DFT results

Compound; Symmetry; System; Functional; Computed band gap [eV]; experiment
Hg2SiSe3S; P1; -; r²SCANh; 1.7; -
RbInC2O6; R-3; -; DD-r²SCANH; 7.9; -
In3NAsSb; P3m1; +1% uniaxial strain along [1-100], other dimensions held; HSE12; 0.0; -
In3Ga3Sb2P4; Cm; +0.8% biaxial strain in the (001) plane; hybrid DFT (HSE06); 0.7; -
La2PdAl6; P-3m1; -; hybrid DFT (HSE06); 0.0; -
VMo3; P4/mmm; -; DFT (r2SCAN); 0.0; -
GeSi2; Imma; -3% biaxial strain in the (001) plane; DFT-LDA; 0.0; -
lanthanum(III) telluride; R-3c; -; DD-r²SCANH+SOC; 2.4; La2Te3 (I-43d): band gap = 1.4 eV